{"formula": "Ca2CrP3", "sg": "P-1", "case": "-3% biaxial strain in the (001) plane", "xc": "r2SCAN", "d_max from Cr to its first coordination shell [Å]": 2.225, "strain component in the direction normal to (001) [%]": 1.853}
{"formula": "La2InTe", "sg": "Cmcm", "xc": "r²SCAN+D3(BJ)", "calculated Eg [eV]": 0.0}
{"formula": "Hf2Ni2AlAs", "sg": "I-42d", "case": "+1% uniaxial strain along [001]", "xc": "r2SCAN", "remark": "doubtful", "orientationally averaged effective hole mass (harmonic average) [m_e]": 0.640}
{"formula": "BeHg3S4", "sg": "P-43m", "case": "-1.2% biaxial strain in the (001) plane", "xc": "r2SCAN", "orientationally averaged effective hole mass (harmonic average) [m_e]": 0.852, "elastic strain energy [meV atom⁻¹]": 1.396, "average in-plane stress (σxx + σyy)/2 (tensile > 0) [GPa]": -0.809}